{"formula": "dried amorphous SiO2, with strained, exposed Si and 1.4 free OH per nm²", "case": "surface O atom (bonded to Si, and to Si of the adsorbate; 0.8 Å below the adsorbate-free surface's top heavy atom) beside reacted Si(nPr)Cl3 (split into C3H7Cl2Si (on O) and Cl (on Si)), coverage 0.69 per nm²", "xc": "r2SCAN ΔSCF on r2SCAN+rVV10 geometries", "remark": "its lab check passed, but had no case like this; one small patch, and a learned potential made the glass; the surface is metastable, as it has a lower form; other products may be lower", "O 1s XPS binding energy referred to the vacuum level of the surface before adsorption and calibrated to a single measured peak [eV]": 538.01, "XPS chemical shift of O 1s from the substrate component [eV]": -0.16, "O 1s CLS in the initial-state approximation, relative to the substrate peak [eV]": 0.04, "final-state term of ΔE_B(O 1s) relative to the substrate peak [eV]": -0.20}